the amorphous phase of In-Ga-Zn-O with 2:1:1 cation stoichiometry (defect-free) was studied in LAK on r2SCAN geometries (remark: such values missed their lab check; a learned potential made the glass), where its ¹⁷O C_Q magnitude averaged over sites and over 8 quenched models equals 3.27 MHz, its minimum over 8 quenched structures of the average absolute quadrupolar coupling C_Q for ¹⁷O equals 2.99 MHz, its mean absolute C_Q(¹⁷O), max. of 8 quenched samples equals 3.53 MHz, its 1σ configurational spread of the mean ¹⁷O quadrupole coupling magnitude C_Q among 8 quenched configurations equals 0.19 MHz, its mean size of the quadrupole coupling C_Q of ⁶⁷Zn, mean over 8 quenched samples equals 23.0 MHz and its mean size of the quadrupole coupling C_Q of ⁶⁷Zn, lowest of 8 quenched samples equals 20.3 MHz.
Within HSE06 on r2SCAN geometries, the 108 O atoms in amorphous In-Ga oxide (In:Ga = 2:1) (defect-free, quenched sample 8) (remark: such values missed their lab check; a learned potential made the glass) is found to have a mean absolute ¹⁷O quadrupolar coupling constant C_Q over all sites of 3.55 MHz, a mean absolute ¹⁷O quadrupolar coupling constant C_Q over the 43 sites coordinated by 3 metal atoms of 4.88 MHz and a mean absolute ¹⁷O quadrupolar coupling constant C_Q over the 64 sites coordinated by 4 metal atoms of 2.69 MHz.
Within DFT-r2SCAN, the 96 O atoms in a-In-Zn-O (cation ratio In:Zn = 2:1) (undefected host, quenched structure no. 4) (remark: such values missed their lab check; a learned potential made the glass) is found to have a mean absolute ¹⁷O quadrupolar coupling constant C_Q over all sites of 2.76 MHz, a mean absolute ¹⁷O quadrupolar coupling constant C_Q over the 24 sites coordinated by 3 metal atoms of 4.32 MHz, a mean absolute ¹⁷O quadrupolar coupling constant C_Q over the 68 sites coordinated by 4 metal atoms of 2.27 MHz and a mean absolute ¹⁷O quadrupolar coupling constant C_Q over the 4 sites coordinated by 5 metal atoms of 1.77 MHz.
Within DFT-r2SCAN, the 108 O atoms in a-In-Ga-O (cation ratio In:Ga = 1:1) (undefected host, quenched structure no. 5) (remark: such values missed their lab check; a learned potential made the glass) is found to have a mean absolute ¹⁷O quadrupolar coupling constant C_Q over all sites of 4.38 MHz, a mean absolute ¹⁷O quadrupolar coupling constant C_Q over the 80 sites coordinated by 3 metal atoms of 4.92 MHz and a mean absolute ¹⁷O quadrupolar coupling constant C_Q over the 27 sites coordinated by 4 metal atoms of 2.85 MHz.
The 102 O atoms in a-Ga-Zn-O (cation ratio Ga:Zn = 5:1) (undefected host, quenched structure no. 4) was studied in DFT-r2SCAN (remark: such values missed their lab check; a learned potential made the glass), where its mean absolute ¹⁷O quadrupolar coupling constant C_Q over all sites equals 4.76 MHz, its mean absolute ¹⁷O quadrupolar coupling constant C_Q over the 86 sites coordinated by 3 metal atoms equals 5.09 MHz and its mean absolute ¹⁷O quadrupolar coupling constant C_Q over the 15 sites coordinated by 4 metal atoms equals 2.93 MHz.
Within HSE06 on r2SCAN geometries, amorphous Ga-Zn oxide (Ga:Zn = 1:1) (defect-free) (remark: such values missed their lab check; a learned potential made the glass) is found to have a ¹⁷O C_Q magnitude averaged over sites and over 8 quenched models of 4.37 MHz, a minimum over 8 quenched structures of the average absolute quadrupolar coupling C_Q for ¹⁷O of 4.22 MHz, a mean absolute C_Q(¹⁷O), max. of 8 quenched samples of 4.51 MHz, a 1σ configurational spread of the mean ¹⁷O quadrupole coupling magnitude C_Q among 8 quenched configurations of 0.09 MHz, a mean size of the quadrupole coupling C_Q of ⁶⁷Zn, mean over 8 quenched samples of 22.4 MHz and a mean size of the quadrupole coupling C_Q of ⁶⁷Zn, lowest of 8 quenched samples of 20.5 MHz.
Within DFT-r2SCAN, the 81 O atoms in amorphous In-Zn oxide (In:Zn = 1:3) (defect-free, quenched sample 7) (remark: such values missed their lab check; a learned potential made the glass) is found to have a mean absolute ¹⁷O quadrupolar coupling constant C_Q over all sites of 2.56 MHz, a mean absolute ¹⁷O quadrupolar coupling constant C_Q over the 7 sites coordinated by 3 metal atoms of 3.81 MHz and a mean absolute ¹⁷O quadrupolar coupling constant C_Q over the 72 sites coordinated by 4 metal atoms of 2.46 MHz.